Simulation summary

Calculations on NH(ad) on Ru(10-15) precovered with the same species at an areal density of 8.9 nm⁻² (1.35 nm² surface supercell) with rev-vdW-DF2 (remark: the layer rearranges into a higher form than its reference, and a lower one may exist) yield a total net Bader charge summed over the adsorbate atoms of -0.70 e, an adsorbate-induced work function change of -0.09 eV and a highest harmonic vibrational frequency of the adsorbate of 3331 1/cm.
With r2SCAN+rVV10, we obtain for aniline adsorbed on Ge(111), with one H on each top Ge atom (coverage 0.80 per nm², intact) a q$_{ads}$ (Bader, net) of 0.01 e and a ΔE$_{vac}$ on adsorption of 0.15 eV.
With rev-vdW-DF2, we obtain for CHOH adsorbed on Mo(321) precovered with 3.6 N(CH3)2 per nm² (1.11 nm² cell) (remark: an adsorbed state may be short-lived) a total net Bader charge summed over the adsorbate atoms of -0.82 e, an adsorbate-induced work function change of -0.01 eV and a highest harmonic vibrational frequency of the adsorbate of 3092 1/cm.
With r2SCAN+rVV10, we obtain for HNMe2 adsorbed on fluorinated α-Al2O3(1-102), with 8.2 terminal F and 8.2 bridging F per nm² (molecular adsorption, coverage 0.82 nm⁻²) (remark: the surface is metastable, as it has a lower form; a bond of the surface opens) a q$_{ads}$ (Bader, net) of 0.09 e and a ΔE$_{vac}$ on adsorption of -2.54 eV.
With r2SCAN+rVV10, we obtain for W(CO)$_{6}$ on hydroxylated monoclinic HfO$_{2}$(001) with 7.6 bridging OH per nm² (molecular adsorption, coverage 0.95 nm⁻²) a q$_{ads}$ (Bader, net) of -0.03 e and a ΔE$_{vac}$ on adsorption of -0.15 eV.
With rev-vdW-DF2, we obtain for Ir(acac)(CO)$_{2}$* on Ir(211) with 2.2 Si per nm² preadsorbed (1.82 nm² cell, acac: acetylacetonate) a total net Bader charge summed over the adsorbate atoms of -1.05 e, an adsorbate-induced work function change of -0.44 eV and a highest harmonic vibrational frequency of the adsorbate of 3045 1/cm.
With rev-vdW-DF2, we obtain for Si$_{2}$H$_{6}$ adsorbed on the silicon-terminated (112) face of tetragonal WSi$_{2}$ already covered with 6.4 bromine atoms per square nanometer (1.24 nm² surface supercell) (remark: the surface itself rearranges; the layer has a lower arrangement that the search missed) a total net Bader charge summed over the adsorbate atoms of 0.00 e, an adsorbate-induced work function change of -0.01 eV and a highest harmonic vibrational frequency of the adsorbate of 2162 1/cm.
With r2SCAN+rVV10, we obtain for CF2 adsorbed on bare Si(111), with adatoms and rest atoms (2×2) (coverage 0.65 per nm², intact) (remark: the gap nearly closes, so it's sensitive to the cell and method; at best metastable, as a reacted form is lower in r2SCAN+rVV10; some Bader basins are ill defined) a q$_{ads}$ (Bader, net) of -0.79 e.
With r2SCAN+rVV10, we obtain for dicobalt hexacarbonyl tert-butylacetylene adsorbed on fluorinated bixbyite In2O3(111), with 3.4 bridging F per nm² (coverage 0.56 per nm², intact) a q$_{ads}$ (Bader, net) of 0.00 e and a ΔE$_{vac}$ on adsorption of -0.22 eV.
Calculations on SiHCl3 adsorbed on Ni/Si-terminated NiSi(111) precovered with 1.9 Me-amd per nm² (1.54 nm² cell, Me-amd: N,N'-dimethylacetamidinate) with rev-vdW-DF2 yield a total net Bader charge summed over the adsorbate atoms of -0.06 e, an adsorbate-induced work function change of 0.29 eV and a highest harmonic vibrational frequency of the adsorbate of 2189 1/cm.
With rev-vdW-DF2, we obtain for SiH$_{2}$I$_{2}$(ads) on NiSi$_{2}$(111) with Si termination and a precoverage of 15.6 Si/nm² (1.15 nm² surface supercell) a total net Bader charge summed over the adsorbate atoms of 0.00 e, an adsorbate-induced work function change of -0.30 eV and a highest harmonic vibrational frequency of the adsorbate of 2186 1/cm.
With rev-vdW-DF2, we obtain for SiH$_{3}$SiH$_{2}$SiH$_{2}$ adsorbed on the Si-terminated Mo$_{3}$Si(110) surface pre-covered by 8.9 Cl nm⁻² (1.35 nm² surface supercell) (remark: the surface itself rearranges; the layer rearranges into a higher form than its reference, and a lower one may exist; an adsorbed state may be short-lived) a total net Bader charge summed over the adsorbate atoms of 0.11 e, an adsorbate-induced work function change of -0.41 eV and a highest harmonic vibrational frequency of the adsorbate of 2194 1/cm.